DFT results

Sc2Y2As2BiSb [Pm] by DFT-LDA => theoretical band gap 0.0 eV
FeCo3Si4 [R3], Ga substituting for Si (next to 6 Co, 1 Fe and 6 Si), 1 in 16 by HSE06 hybrid DFT => ΔE_sub 0.6 eV
CrV2Ti [P4/mmm], (110) surface plane, 8.3 Å thick film by GGA-PBEsol => average DOS within approximately ±0.2 eV of the Fermi level 1.168 states/eV per atom
Co2Mo, (001)-cut slab, film thickness ca. 8 Å, {0001} surface in the underlying hexagonal setting, Al substitution at the outermost Co positions by HSE06 hybrid DFT => theoretical band gap 0.0 eV
AlGaSrS4 [P4/nbm] by PET-OMat-S (machine-learned potential) => G_VRH 20.12 GPa, VRH Young's modulus 50.32 GPa, C11 53.99 GPa, C12 20.33 GPa, C13 14.56 GPa, C33 104.6 GPa
InGa3As4 [P3m1] by r2SCAN meta-GGA => lattice parameter a 4.070 angstrom, cell length c 13.47 angstrom
In4PAs3 [Pmn21] by PET-MAD-S 1.6 (machine-learned potential) (remark: without LO-TO splitting) => highest Γ-point phonon frequency 316 cm⁻¹
InTi2N [P63/mmc], (10-10) surface plane, 10.6 Å thick film by HSE06 hybrid DFT => average DOS within approximately ±0.2 eV of the Fermi level 0.580 states/eV per atom
Pt5Ge2 [C2/c], (100) surface plane, 10.7 Å thick film by HISS => average DOS within approximately ±0.2 eV of the Fermi level 0.286 states/eV per atom
Al3GaAs3Sb [Amm2], indium on the gallium site (In_Ga), In doping level: 12.5% by HSE06 hybrid DFT => lattice parameter a 4.115 angstrom, unit-cell parameter b 8.235 angstrom, cell length c 11.64 angstrom, average distance from the impurity site to the 4 nearest atoms 2.654 angstrom, per-atom volume change ΔV/V0 0.601 %
Sc5YS6 [C2/m], (010) surface plane, 16.5 Å thick film by r²SCAN+SOC => work function 2.9 eV
BiSn5Cu4Au2 [P3m1], neutral gold monovacancy (V_Au) (site 1 of 2), periodic cell with 36 atoms by SOGGA => average DOS within approximately ±0.4 eV of the Fermi level 0.371 states/eV per atom